{"compound": "RuSb2Sr", "space_group": "P4/nmm", "method": "GGA-PBEsol", "computed bandgap energy [eV]": 0.00}
{"compound": "ordered Mg1.5Zn0.5In", "space_group": "P4/mmm", "system": "(110) slab, film 4.4 angstroms in thickness", "method": "GGA-PBEsol", "surface formation energy [J/m^2]": 0.72}
{"compound": "B2C2Sr", "space_group": "I4/mcm", "method": "LAK", "remark": "doubtful: it includes the strain energy of another functional's geometry", "E_form [eV/atom]": -0.39}
{"compound": "Ge4Ir", "space_group": "P3_121", "system": "substitutional Mg on the Ir site, 1 of 6 replaced", "method": "GGA-PBEsol", "DOS within ~0.4 eV of E_F [states/eV per atom]": 0.303}
{"compound": "CsZnAs", "space_group": "C2/m", "system": "(010) surface, 8.3 Å film", "method": "GGA-PBEsol", "E_vac − E_CBM [eV]": 1.80}
{"compound": "Ga9Sr5", "space_group": "C2/m", "system": "neutral Sr vacancy defect (18-fold site), strontium-rich, 42 atoms/cell", "method": "MACE-MPA-0 (machine-learned potential)", "ΔE_f [eV]": 1.00}
{"compound": "BNiRh2Y", "space_group": "P2/m", "system": "substitutional Ag on the Ni site, 1 of 6 replaced", "method": "GGA-PBEsol", "DOS within ~0.4 eV of E_F [states/eV per atom]": 0.299}
{"compound": "Ta2V3Cu", "space_group": "R-3m", "method": "GGA-PBEsol", "DOS within ~0.4 eV of E_F [states/eV per atom]": 1.132}
{"compound": "LaCr4Se8", "space_group": "R-3m", "method": "GGA-PBEsol", "DOS within ~0.4 eV of E_F [states/eV per atom]": 0.412, "spin polarisation near the Fermi level [%]": 86.37, "maximum local spin moment [Bohr magnetons]": 2.796}
{"compound": "Sc3Co2Ga", "space_group": "P4/mmm", "system": "neutral Sc vacancy (13-fold site), 24-atom cell, from the pure elements", "method": "HSE06 hybrid DFT", "remark": "doubtful: it includes the strain energy of another functional's geometry", "ΔE_f [eV]": 2.99}
{"compound": "As3Ga3In2Sb2", "space_group": "Cm", "system": "(010) slab, film 6.4 angstroms in thickness", "method": "vdW-DF2", "computed smallest direct gap [eV]": 0.584}
{"compound": "TiRh8", "space_group": "I4/mmm", "system": "(110) surface, 17.1 Å film", "method": "HSE06 hybrid DFT", "remark": "doubtful: it includes the strain energy of another functional's geometry", "surface formation energy [J/m^2]": 2.37}